DFT results

SrCo6S8 in R-3, neutral S vacancy (4-fold site), 30-atom cell, from the pure elements; HSE06 hybrid DFT (remark: doubtful: it includes the strain energy of another functional's geometry); defect formation energy: 2.84 eV
TaPd14Cu in P4/mmm, neutral Cu-on-Pd antisite (site 3 of 5), 32-atom cell, from the pure elements; PET-OMat-S (machine-learned potential); defect formation energy: -0.07 eV
Ca2AgIn5 in I4/mmm, No. 139, neutral interstitial H (H_i), 32-atom cell, from the pure elements; rev-vdW-DF2 (remark: doubtful: it includes the strain energy of another functional's geometry); defect formation energy: 0.56 eV
Pd4Cu3In2 in C2/m, No. 12, neutral Cu on the Pd site (Cu_Pd) (next to 6 Cu, 3 In and 3 Pd), 36-atom cell, from the pure elements; HSE06 hybrid DFT (remark: doubtful: it includes the strain energy of another functional's geometry); defect formation energy: 0.76 eV
Cr4ZnGaS8 in I-4m2, No. 119, neutral Zn self-interstitial (Zn_i), 28-atom cell, from the pure elements; r2SCAN meta-GGA; defect formation energy: 1.93 eV
Hf2Zr2VS10 in C2/m, No. 12, neutral Hf on the Zr site (Hf_Zr), 30-atom cell, from the pure elements; PET-OMat-S (machine-learned potential) (remark: doubtful: it includes the strain energy of another functional's geometry); defect formation energy: -0.09 eV
ordered Ga0.5Al0.5As in P1, No. 1, neutral Al vacancy (V_Al) (site 2 of 3), 24-atom cell, from the pure elements; DFT (PBEsol); defect formation energy: 3.61 eV
InGaAl2P4 in I-4, No. 82, neutral In self-interstitial (In_i), 32-atom cell, from the pure elements; PET-OMat-S (machine-learned potential); defect formation energy: 4.13 eV
Sc4Sb2PS in P2/m, No. 10, neutral Sb on the S site (Sb_S), 32-atom cell, from the pure elements; DFT-LDA (remark: doubtful: it includes the strain energy of another functional's geometry); defect formation energy: 2.07 eV
Ca2Zn3Ga4Al in P-4m2, neutral Zn interstitial, 30-atom cell, from the pure elements; r2SCAN+SOC (remark: doubtful: it includes the strain energy of another functional's geometry); defect formation energy: 1.75 eV
Ca5Si2Bi in Fmmm, No. 69, neutral Bi vacancy (V_Bi), 32-atom cell, from the pure elements; DFT-LDA (remark: doubtful: it includes the strain energy of another functional's geometry); defect formation energy: 3.49 eV
Au15AgIn4 in P4/mmm, No. 123, neutral Au on the In site (Au_In) (site 1 of 2), 40-atom cell, from the pure elements; r2SCAN+SOC (remark: doubtful: it includes the strain energy of another functional's geometry); defect formation energy: 0.44 eV
GeSiN2O in Pmm2, No. 25, neutral Ge vacancy (V_Ge), 40-atom cell, from the pure elements; MACE-MPA-0 (machine-learned potential); defect formation energy: 8.84 eV
Ag12Ga3Sn in P4/mmm, No. 123, neutral Ag on the Ga site (Ag_Ga) (site 1 of 2), 32-atom cell, from the pure elements; HSE06 hybrid DFT (remark: doubtful: it includes the strain energy of another functional's geometry); defect formation energy: -0.13 eV
CrNbCN in R3m, No. 160, neutral Cr on the Nb site (Cr_Nb), 28-atom cell, from the pure elements; DFT (PBEsol) (remark: doubtful); defect formation energy: 1.72 eV
CoC4N2H8O4 in C2/m, No. 12, neutral C vacancy (V_C) (3-fold site), 38-atom cell, from the pure elements; SCAN+rVV10 (remark: doubtful: it includes the strain energy of another functional's geometry); defect formation energy: 4.86 eV
K3CuC4N4 in R3c, neutral N vacancy (site 1 of 2), 24-atom cell, from the pure elements; DFT (PBEsol); defect formation energy: 5.85 eV
BaLaPd2As2 in P-3m1, No. 164, neutral Pd on the As site (Pd_As), 24-atom cell, from the pure elements; r2SCAN meta-GGA; defect formation energy: 2.27 eV
Sb6STe8, neutral S on the Sb site (S_Sb) (site 3 of 3) in a sheet, 30-atom cell, from the pure elements; r2SCAN meta-GGA; defect formation energy: 1.53 eV
La2Pt3AgSi4 in P-4m2, No. 115, neutral Si vacancy (V_Si) (site 2 of 3), 40-atom cell, from the pure elements; HSE06 hybrid DFT (remark: doubtful: it includes the strain energy of another functional's geometry); defect formation energy: 2.09 eV
InGa5Al2P8 in Pm, neutral P interstitial, 32-atom cell, from the pure elements; DFT (PBEsol); defect formation energy: 3.24 eV
IrCo3Si2 in Pmc21, No. 26, neutral Si on the Ir site (Si_Ir), 24-atom cell, from the pure elements; HSE06 hybrid DFT (remark: doubtful: it includes the strain energy of another functional's geometry); defect formation energy: 1.84 eV
LiRuO3 in C2/m, No. 12, neutral O vacancy (V_O) (site 1 of 2), 30-atom cell, from the pure elements; HSE06 hybrid DFT (remark: doubtful: it includes the strain energy of another functional's geometry); defect formation energy: 1.97 eV
ScCuB in Cmcm, neutral Cu vacancy, 30-atom cell, from the pure elements; HSE06 hybrid DFT (remark: doubtful: it includes the strain energy of another functional's geometry); defect formation energy: 1.29 eV
Mo2Ru3Si3Ge2 in P2/m, No. 10, neutral Si vacancy (V_Si) (next to 2 Ge, 2 Mo, 6 Ru and 4 Si), 30-atom cell, from the pure elements; PET-MAD-S 1.6 (machine-learned potential); defect formation energy: 2.20 eV
GaAl3P3As in Amm2, neutral As-on-Al antisite (next to 4 P), 32-atom cell, from the pure elements; DFT (PBEsol); defect formation energy: 2.56 eV
MgCd4S3Se2 in P1, No. 1, neutral Se vacancy (V_Se) (site 2 of 2), 30-atom cell, from the pure elements; HSE06 hybrid DFT (remark: doubtful: it includes the strain energy of another functional's geometry); defect formation energy: 2.65 eV
TiV5Sb2 in P-4m2, No. 115, neutral vanadium vacancy (Vac_V) (site 1 of 2), 32-atom cell, from the pure elements; DFT (PBEsol); defect formation energy: 1.62 eV
Ba3Hf2VO9 in P-3m1, neutral V-on-Hf antisite, 30-atom cell, from the pure elements; r2SCAN meta-GGA (remark: doubtful: the run may have ended in a false, metastable or unconverged electronic or spin state); defect formation energy: 3.74 eV
HfZrMoIr in F-43m, No. 216, neutral Hf on the Ir site (Hf_Ir), 32-atom cell, from the pure elements; MACE-MPA-0 (machine-learned potential); defect formation energy: 3.33 eV
In2GaAlN4 in P-42m, No. 111, neutral Ga vacancy (V_Ga), 32-atom cell, from the pure elements; SOGGA; defect formation energy: 7.55 eV
Sc2PtSn in P21/m, No. 11, neutral Pt on the Sn site (Pt_Sn), 32-atom cell, from the pure elements; DFT (PBEsol); defect formation energy: -0.39 eV